First-principles data

a mean-field microkinetic model on RPBE//rev-vdW-DF2 (worse than guessing on published processes) gives Mo-on-Mo(110) ALD (thermal, first reactant Mo((CH3)3CN)2Cl2, second reactant H2O2) (doses: 10 Pa for 2 s then 100 Pa for 10 s, with 5 s purges) (remark: this model missed its lab check; the model has no sink for the precursor's carbon, so any that stays limits growth; saturation is unsure, as dense layers rebuild the surface; no growth of Mo, with solid C favoured; that may be false, as this functional puts deposition too far uphill) a net GPC (Mo, 100 °C) of 0.00 atoms/nm².